Computed values

Task: estimate the r2SCAN on HSE06 geometries result for a pair made of Al-site Zr and Al-site Si (ZrAl–SiAl) in corundum (alumina) (charge +1, spin 1/2, about C1 symmetry, nucleus: O with 4 Al at 1.89 to 1.99 Å, 3.05 Å from the atom with the most spin) (remark: this charge is never the stable one).
Answer: ¹⁷O nuclear quadrupole coupling e²Qq/h 2.37 MHz and net unpaired spin inside the atomic Voronoi polyhedron 0.013 electrons

Task: estimate the r2SCAN on HSE06 geometries result for Mn on Hf's site in HfZrO4 in Pc (polar orthorhombic phase, Hf and Zr in alternate (001) planes, charge -2, spin 5/2, about C1 symmetry, nucleus: O with 2 Zr at 2.11 to 2.19 Å, 1 Mn at 2.17 Å and 1 Hf at 2.18 Å, 2.17 Å from the atom with the most spin).
Answer: ¹⁷O nuclear quadrupole coupling e²Qq/h -1.04 MHz and net unpaired spin inside the atomic Voronoi polyhedron 0.042 electrons

Task: estimate the r2SCAN on HSE06 geometries result for F on O's site next to Ti on Hf's site in HfO2 in Pca21 (charge +2, spin 1/2, on the O site with 3 Hf at a mean 2.10 Å, about C1 symmetry, nucleus: O with 3 Hf at 2.05 to 2.17 Å, 2.78 Å from the atom with the most spin) (remark: the electron may be partly the host's own).
Answer: ¹⁷O nuclear quadrupole coupling e²Qq/h 0.92 MHz and net unpaired spin inside the atomic Voronoi polyhedron 0.035 electrons

Q: What does r2SCAN on HSE06 geometries give for Ru on Zn's site in wurtzite ZnO in P63mc (charge 0, spin 2, about Cs symmetry, nucleus: O with 4 Zn at 1.97 to 1.98 Å, 3.59 Å from the atom with the most spin)?
A: The ¹⁷O nuclear quadrupole coupling e²Qq/h is -0.27 MHz and the net unpaired spin inside the atomic Voronoi polyhedron is 0.005 electrons.

Task: estimate the r2SCAN on HSE06 geometries result for a pair made of a vacancy on the O sublattice and Zr-site Si (VO–SiZr) in monoclinic zirconia (charge +1, spin 1/2, on the O site with 3 Zr at a mean 2.09 Å, about C1 symmetry, nucleus: O with 4 Zr at 2.16 to 2.35 Å, 5.96 Å from the atom with the most spin) (remark: this charge is never the stable one).
Answer: ¹⁷O nuclear quadrupole coupling e²Qq/h -1.17 MHz and net unpaired spin inside the atomic Voronoi polyhedron 0.013 electrons

Task: estimate the r2SCAN on HSE06 geometries result for a pair made of Y-site Si and O-site N (SiY–NO) in cubic yttrium oxide (charge +3, spin 1/2, on the Y site with 6 O at a mean 2.28 Å, about C1 symmetry, nucleus: O with 1 Si at 1.66 Å and 3 Y at 2.35 to 2.59 Å, 2.61 Å from the atom with the most spin).
Answer: ¹⁷O nuclear quadrupole coupling e²Qq/h -2.96 MHz and net unpaired spin inside the atomic Voronoi polyhedron 0.021 electrons

Q: What does r2SCAN on HSE06 geometries give for vanadium (V, which isn't a vacancy) on Ti's site in anatase TiO2 in I41/amd (charge -1, spin 1, about C2v symmetry, nucleus: O with 3 Ti at 1.90 to 2.01 Å, 4.28 Å from the atom with the most spin, mean of 2 alike)?
A: The ¹⁷O nuclear quadrupole coupling e²Qq/h is -0.91 MHz and the net unpaired spin inside the atomic Voronoi polyhedron is 0.001 electrons.

Q: What does r2SCAN on HSE06 geometries give for Co on Hf's site in HfSiO4 in I41/amd (charge -3, spin 1, about C2v symmetry, nucleus: O with 1 Si at 1.60 Å, 1 Hf at 2.10 Å and 1 Co at 2.15 Å, 2.15 Å from the atom with the most spin, mean of 2 alike)?
A: The ¹⁷O nuclear quadrupole coupling e²Qq/h is -2.33 MHz and the net unpaired spin inside the atomic Voronoi polyhedron is 0.011 electrons.

Q: What does r2SCAN on HSE06 geometries give for a pair made of Mg-site Na and Mg-site Li (NaMg–LiMg) in cubic magnesium oxide in Fm-3m (charge -1, spin 1/2, about Cs symmetry, nucleus: O with 5 Mg at 2.07 to 2.10 Å and 1 Li at 2.14 Å, 3.07 Å from the atom with the most spin, mean of 2 alike) (remark: HSE06, which gave the structure, may spread the hole too far)?
A: The ¹⁷O nuclear quadrupole coupling e²Qq/h is -0.73 MHz and the net unpaired spin inside the atomic Voronoi polyhedron is 0.029 electrons.

Q: What does r2SCAN on HSE06 geometries give for Ga-site Fe (FeGa) in β-gallium oxide in C2/m (charge -1, spin 2, on the Ga site with 6 O at a mean 2.00 Å, about Cs symmetry, nucleus: O with 2 Ga at 1.81 Å and 1 Fe at 2.01 Å, 2.01 Å from the atom with the most spin)?
A: The ¹⁷O nuclear quadrupole coupling e²Qq/h is 5.77 MHz and the net unpaired spin inside the atomic Voronoi polyhedron is 0.071 electrons.

Q: What does r2SCAN on HSE06 geometries give for Ti-site vanadium in antiferrodistortive strontium titanate (charge -1, spin 1, about C1 symmetry, nucleus: O with 1 Ti at 1.92 Å, 1 V at 1.97 Å and 3 Sr at 2.66 to 2.84 Å, 1.97 Å from the atom with the most spin) (remark: some of the distortion may be the host's own)?
A: The ¹⁷O nuclear quadrupole coupling e²Qq/h is -1.28 MHz and the net unpaired spin inside the atomic Voronoi polyhedron is 0.001 electrons.

Q: What does r2SCAN on HSE06 geometries give for La-site Co (CoLa) in A-type lanthanum oxide (charge +3, spin 5/2, about Cs symmetry, nucleus: O with 1 Co at 1.79 Å and 3 La at 2.65 to 3.21 Å, 1.79 Å from the atom with the most spin) (remark: a lower, rearranged state exists)?
A: The ¹⁷O nuclear quadrupole coupling e²Qq/h is 1.42 MHz and the net unpaired spin inside the atomic Voronoi polyhedron is 0.454 electrons.

Q: What does r2SCAN on HSE06 geometries give for Si-site Tc (TcSi) in α-quartz silica in P3<sub>2</sub>21 (charge -1, spin 2, about C2 symmetry, nucleus: O with 1 Si at 1.57 Å and 1 Tc at 1.93 Å, 1.93 Å from the atom with the most spin, mean of 2 alike)?
A: The ¹⁷O nuclear quadrupole coupling e²Qq/h is -3.39 MHz and the net unpaired spin inside the atomic Voronoi polyhedron is 0.162 electrons.